First-principles data

* surface-hydroxylated m-HfO2(-111) (2.3 OH_t and 2.3 OH_br per nm²), surface Hf atom (bonded to 6 O, and to O of the adsorbate; 1.6 Å below the adsorbate-free surface's top heavy atom) beside the adsorbed product of the step O-GaEt2* + H2O → O-GaEt(OH)* + C2H6 (earlier: GaEt3 binds at O-H and loses Et as C2H6), coverage = 0.76/nm2: HSE06 ΔSCF on r2SCAN+rVV10 geometries (remark: its lab check passed, but had no case like this; its calibration, in a metal, may not carry over; the product may have lower forms; less sure for a transition metal in a compound) Hf 4f7/2 binding energy (referenced to the vacuum level of the adsorbate-free surface, calibrated to one measured line) 21.47 eV